Simulation summary

| Compound | Symmetry | Case | Method | Result |
|---|---|---|---|---|
| Sr2NbWN5 | Cmc21 | at 600 K | r2SCAN | median group velocity v_g of the heat carriers in the direction of maximum thermal conductivity 2.1 km/s; τ_median of heat carriers along the axis of largest κ 2.4 ps |
| orthorhombic MnAl6 | Cmcm, orthorhombic | - | r2SCAN | elastic compliance S11 at 0 K 4.83 1/TPa; elastic compliance S22 at 0 K 6.58 1/TPa; elastic compliance S33 at 0 K 8.24 1/TPa; elastic compliance S12 at 0 K -0.34 1/TPa; elastic compliance S13 at 0 K -1.12 1/TPa; elastic compliance S23 at 0 K -2.65 1/TPa |
| monoclinic YP5 | P21/m, monoclinic | for T = 600 K | r2SCAN | lattice thermal conductivity along the a axis within a single 100 nm grain 2.4 W m-1 K-1; grain-interior phonon thermal conductivity parallel to b at 100 nm grain size 3.9 W m-1 K-1; c-axis lattice thermal conductivity of a single 100 nm grain 3.4 W m-1 K-1 |
| 2-MnP4 | P-1 | - | r2SCAN | phonon-induced slope of E_g(T) at 300 K without thermal expansion -0.21 meV/K; band gap ZPR at fixed lattice parameters -72 meV; phonon-induced band gap shift at 300 K (fixed lattice, including zero-point motion) -103 meV |